* monoclinic Nb7Zr (No. 10): ADP (force field) volume 18.3 Å³/atom
* cubic LuB6 (No. 221): SevenNet-l3i5 (machine-learned potential) volume 9.7 Å³/atom
* monoclinic ZnSnO2 (No. 8): PBE+D3(BJ) lattice constant a 14.03 Å, lattice constant b 5.412 Å, lattice constant c 5.209 Å, density 5.498 g/cm³, mean distance to the nearest neighbour 2.097 Å, β of the conventional cell 98.02 °
* TlGaBiI (P63mc): PET-OMAD-S (machine-learned potential) volume 36.3 Å³/atom